Computed values

Compound	Symmetry	Case	Method	Remark	Result
Ga-doped, O-deficient anatase TiO2 (2 Ga_Ti + 1 V_O in 24 f.u.)	-	lowest-energy config. found, stress = 0, SG P2/m	DFT-PBEsol	not checked against measurements; its symmetry isn't settled	lowest zone-center optical phonon (71-atom cell, no LO-TO splitting) 21 cm-1; highest zone-center optical phonon (71-atom cell, no LO-TO splitting) 945 cm-1
wurtzite gallium(III) nitride	-	Ga–B defect pair (Ga_i–B_Ga), charge 0, spin 1/2, about Cs symmetry, nucleus: N with 4 Ga at 1.94 to 1.95 Å, 3.74 Å from the atom with the most spin, mean of 2 alike	DFT-HSE06	-	net p spin on the atom (in its PAW sphere) 0.017 electrons
hydroxylated anatase TiO2(001), with 4.7 terminal OH per nm²	-	surface Ti atom (bonded to 4 O, and to O of the adsorbate; 1.5 Å below the adsorbate-free surface's top heavy atom) beside the adsorbed product of the step OH* + EtOH → OEt* + H2O, coverage 0.78 per nm²	r2SCAN ΔSCF on r2SCAN+rVV10 geometries	the real surface's full reconstruction is left out; the product may have lower forms; less sure for a transition metal in a compound	core-level Ti 2p3/2 binding-energy shift (relative to the substrate's own line) -0.32 eV; initial-state part of the Ti 2p3/2 shift (relative to the substrate's own line) -0.58 eV; final-state (screening) part of the Ti 2p3/2 shift (relative to the substrate's own line) 0.26 eV
CHCC_ads → CCC_ads + H_ads on silicon-terminated Mo5Si3(110)	-	-	RPBE//rev-vdW-DF2	not checked against measurements	reaction energy (each species adsorbed separately) -0.06 eV
amorphous 3:2:1 indium-gallium-zinc oxide	-	In atom (bonded to 6 O; 2.09 Å from the defect) at an O vacancy (charge +2; the missing O was bonded to 1 In and 2 Ga; nearest metals Ga at 1.9 Å, Ga at 2.1 Å, In at 2.1 Å, In at 3.3 Å and Ga at 3.5 Å)	DFT-r2SCAN	such values missed their lab check, which had only other elements; a learned potential made the glass; includes a lasting rearrangement of the glass	quadrupole coupling C_Q of ¹¹⁵In 208 MHz; field-gradient asymmetry η 0.50
hexagonal boron nitride	-	B vacancy (V_B), at the measured lattice, charge 0, spin 1/2, about C2v symmetry, nucleus: B with 3 N at 1.40 to 1.45 Å, 1.4 Å from the atom with the most spin, mean of 2 alike	DFT-HSE06	may be spin-contaminated	quadrupole coupling eQVzz/h of ¹¹B 3.50 MHz; field-gradient asymmetry η 0.17; net spin on the atom (in its Voronoi cell) 0.005 electrons; net s spin on the atom (in its PAW sphere) -0.002 electrons; net p spin on the atom (in its PAW sphere) -0.003 electrons
CdI2 bilayer with antiparallel layers shifting laterally from AbC AcB to AbC BaC stacking order	-	anion positions in capital letters, lowest atomic plane first	r2SCAN+rVV10	this method missed its lab check	width of a shear domain wall (Frenkel-Kontorova model) 3.02 nm
amorphous indium zinc oxide with an atomic In:Zn ratio of 1:2	-	O atom (neighbours Zn at 1.94 Å (which has 4 O), Zn at 1.97 Å (4 O), Zn at 2.00 Å (4 O), In at 2.19 Å (4 O); 3.15 Å from the defect) at an O vacancy (charge 0; the missing O was bonded to 1 In and 3 Zn; nearest metals Zn at 1.6 Å, In at 1.6 Å, Zn at 2.2 Å, Zn at 2.8 Å and In at 3.3 Å)	r2SCAN with half a core hole	such values missed their lab check; a learned potential made the glass; it may ionize in a larger cell	shift of the onset of the O K-edge absorption (relative to the same atom without the defect) 0.17 eV; shift of the centroid of the O K-edge absorption (relative to the same atom without the defect) 0.04 eV
wurtzite beryllia	P6_3mc	B substitutional on Be (B_Be), +1 charge state, C_3v configuration	HSE06 at r2SCAN's lattice	-	mean distance from B to 4 O neighbours (for the defect's B) 1.505 Å
zincblende indium(III) phosphide	F-43m	vacancy–N defect pair (V_P–N_P), charge -1, C1 symmetry, local vibrational mode: the highest of 3	PBEsol at r2SCAN's lattice	-	harmonic wavenumber (64-site cell, one k-point) 461 cm-1
O_i at the SiO2/GaN interface for both polarities of GaN	-	0.2 Å into the GaN from interface 1, the Ga face, (0001), of GaN against SiO2, bonded to 4 Ga at charge +2, bonded to 3 Ga at charge -2	DFT-HSE06	one site in one model; includes a wider rearrangement of the stack; the defect moves or rebonds away from this site; its depth differs with its charge; this method missed its lab check; includes rebonding	mass-weighted displacement ΔQ between the charge states (+1/0) 20.1 amu^½ Å
the reaction SiHCl3* → SiCl3* + H* on Si-terminated PtSi(011) (axes b < a < c) precovered with 17.7 Pt per nm²	-	1.58 nm² cell	rev-vdW-DF2	this method missed its lab check on clean surfaces' barriers; the clean surface was searched harder than the layer; the saddle is mainly another motion than the bond's breaking; it binds differently on the clean surface	energy of the transition state less that on the clean surface, both relative to the gas -0.56 eV
atomic Al adsorbed on Al/Cu-terminated η2-CuAl(001) (axes b < c < a)	-	-	rev-vdW-DF2	-	shortest bond from adsorbate Al to surface Al 2.61 Å; shortest bond from adsorbate Al to surface Cu 2.70 Å
beta-gallia	C2/m	H–vacancy defect pair (H_i–V_Ga), Ga site surrounded by 4 O atoms averaging 1.84 Å away, m_tot(q = -1) = 1 μB, m_tot(q = -2) = 0 μB, q = -1 not in its ground-state configuration	DFT-HSE06	the carrier changes its orbital on the way; the host also self-traps holes; from an extrapolated curve; such barriers missed their lab check, and real ones can be far lower	classical capture barrier from the configuration-coordinate curves (hole capture at charge -2) 0.04 eV
cubic W (tungsten)	Im-3m	kink in the [001]-oriented step on the (110) surface, derived from the unreconstructed high-index (14 7 -1) face with one kink every 11.0 Å and 6.7 Å wide terraces	RPBE on rescaled PBEsol geometries	the same calculation in r2SCAN+rVV10 missed its lab check; not converged with the slab's thickness or the k-mesh; negative in at least one functional, perhaps from numerical error or the kinks' interaction	kink formation energy -15 meV
interstitial O near the interface of SiO2 on the polar faces of 4H-SiC	-	4.6 Å from interface 1 into the 4H-SiC, Si-face (0001) 4H-SiC in contact with SiO2, 1×C + 1×Si bonds for Q = 0, 3×Si bonds for Q = -2	DFT-r2SCAN	one site in one model; a metastable level in HSE06; a charge may be bound only by the small cell; the same calculation in HSE06 missed its lab check	transition level above valence band of 4H-SiC (-1/-2) 1.93 eV
bixbyite yttrium(III) oxide	-	Zr–F defect pair (Zr_Y–F_O), lowest-energy structure taken separately for each charge	DFT-HSE06	not checked against measurements	lowest principal value of the elastic dipole (positive if it expands the crystal) (charge 0) -2.9 eV; middle principal value of the elastic dipole (positive if it expands the crystal) (charge 0) 1.3 eV; highest principal value of the elastic dipole (positive if it expands the crystal) (charge 0) 3.8 eV
monoclinic hafnium dioxide	-	In–F defect pair (In_Hf–F_O), O site type: 3 × Hf at mean 2.08 Å, spin polarization 1 μB at q = -1 and 0 μB at q = -2	HISS	one charge is never the lowest (negative U); it has rearranged away from the named sites; one vibration describes it poorly; from an extrapolated curve; such barriers missed their lab check, and real ones can be far lower	classical capture barrier from the configuration-coordinate curves (electron capture at charge -1) 0.31 eV; Marcus capture barrier (electron capture at charge -1) 0.09 eV
protolytic elimination of HCl from SiClI3 + HI to form SiI4 in the gas phase	-	-	ωB97X-D3(BJ)	-	activation entropy at 298 K and 1 bar (from separated reactants, singlet path) -146.3 J/(mol K); zero-point contribution to the activation enthalpy (from separated reactants, singlet path) -0.5 kJ/mol
RuO4 adsorbed on Ru(10-15) already carrying 8.9 CO adsorbates per square nanometre	-	1.35 nm² surface supercell	rev-vdW-DF2	this method missed its lab check on clean surfaces; the layer rearranges into a higher form than its reference, and a lower one may exist; the search may have missed a lower arrangement of the layer	adsorption energy (negative if bound) -4.08 eV
inward diffusion of C at the Al-terminated γ-TiAl(110) surface	-	indices of the four-atom cell, 1.5 C atoms/nm², from its most stable site up to 2.15 Å deep to that 2.15 to 5 Å deep	rev-vdW-DF2 + harmonic transition-state theory	not checked against measurements; a whole plane shifted sideways, so it may depend on the slab's size	log10 of the rate constant in s⁻¹ (200 °C) -13.2; log10 of the rate constant in s⁻¹ (300 °C) -8.5; log10 of the rate constant in s⁻¹ (400 °C) -5.3
one Se atom on free-standing h-BN monolayer with a V_4 pore (one N plus three neighbours removed) whose 6 rim atoms each bond one H	-	-	transition-state theory on rev-vdW-DF2 on r2SCAN+rVV10 geometries	not checked against measurements; the atom probably desorbs more easily than it passes; rough, by a factor of ten or more; no tunnelling	log10 of the rate of crossing the barrier through the sheet in s⁻¹ (from where it lands, 25 °C) -13.3; log10 of the rate of crossing the barrier through the sheet in s⁻¹ (from where it lands, 400 °C) 0.8
MoN	Pnma	Na on Mo's site	DFT-r2SCAN	not checked against measurements; the perfect host can distort, which makes this less sure	solution energy (against bulk Na and bulk Mo) 0.76 eV
Hf_i in amorphous WSi2	-	inserted into the largest voids, then relaxed, average over sites	DFT-r2SCAN	not checked against measurements; a learned potential made the glass	solution energy (against bulk Hf) -1.23 eV